First-principles data

Task: estimate the r2SCAN result for orthorhombic In2Sn4Bi (space group Cmmm).
Answer: volume-normalised absorption cross-section of a small spherical particle in water over 400–700 nm 5.3 μm²/μm³ and volume-normalised absorption cross-section of a small spherical particle in water over 700–1350 nm 1.3 μm²/μm³

Q: What does r2SCAN give for BaC6 (space group P63/mmc)?
A: The volume-normalised absorption cross-section of a small spherical particle in water over 400–700 nm is 54 μm²/μm³ and the volume-normalised absorption cross-section of a small spherical particle in water over 700–1350 nm is 12 μm²/μm³.

Task: estimate the r2SCAN result for monoclinic BaNi2Sn2 (space group C2/m).
Answer: volume-normalised absorption cross-section of a small spherical particle in water over 400–700 nm 24 μm²/μm³ and volume-normalised absorption cross-section of a small spherical particle in water over 700–1350 nm 7.2 μm²/μm³

Q: What does r2SCAN give for ZrZn12 (space group I4/mmm)?
A: The volume-normalised absorption cross-section of a small spherical particle in water over 400–700 nm is 7.7 μm²/μm³ and the volume-normalised absorption cross-section of a small spherical particle in water over 700–1350 nm is 4.6 μm²/μm³.

Task: estimate the r2SCAN result for tetragonal Pd3Cd (space group I4/mmm).
Answer: volume-normalised absorption cross-section of a small spherical particle in water over 400–700 nm 19 μm²/μm³ and volume-normalised absorption cross-section of a small spherical particle in water over 700–1350 nm 5.0 μm²/μm³

Task: estimate the r2SCAN result for orthorhombic Pd5Al2Ge (space group Pbam).
Answer: volume-normalised absorption cross-section of a small spherical particle in water over 400–700 nm 22 μm²/μm³ and volume-normalised absorption cross-section of a small spherical particle in water over 700–1350 nm 6.1 μm²/μm³

Task: estimate the r2SCAN result for tetragonal Tb2InGe2 (space group P4/mbm).
Answer: volume-normalised absorption cross-section of a small spherical particle in water over 400–700 nm 12 μm²/μm³ and volume-normalised absorption cross-section of a small spherical particle in water over 700–1350 nm 4.4 μm²/μm³

Task: estimate the r²SCAN+U+rVV10 result for tetragonal Rb2AgCuBr4Cl2 (space group I4/mmm).
Answer: volume-normalised absorption cross-section of a small spherical particle in water over 400–700 nm 18 μm²/μm³ and volume-normalised absorption cross-section of a small spherical particle in water over 700–1350 nm 30 μm²/μm³